formula & system & method & remark & BE(O 1s) relative to E_vac of the surface prior to adsorption (single-line experimental calibration) [eV] & E_B(O 1s) − E_B(substrate O 1s) [eV] & O 1s initial-state shift vs. the substrate line [eV] & final-state term of ΔE_B(O 1s) relative to the substrate peak [eV] \\
\hline
α-cristobalite SiO2(101) surface with 4.9 single silanol groups per nm² & surface O atom (bonded to H and Si, and to Co of the adsorbate; donating an H bond to O; 0.3 Å below the adsorbate-free surface's top heavy atom) beside the adsorbed product of the step Co(CO)3(NO) → Co(CO)2(NO)* + CO, surface concentration Γ = 0.61 nm⁻² & r²SCAN ΔSCF on r²SCAN+rVV10 geometries & its lab check passed, but had no case like this; the product may have lower forms & 539.11 & 1.14 & 1.04 & 0.10 \\
pristine (-111) facet of m-HfO2 & O atom (bonded to C; 5.4 Å above the adsorbate-free surface's top heavy atom) of intact adsorbed W(CO)6, surface concentration Γ = 0.76 nm⁻² & r²SCAN ΔSCF on r²SCAN+rVV10 geometries & its lab check passed, but had no case like this & 537.99 & 2.51 & 1.92 & 0.59 \\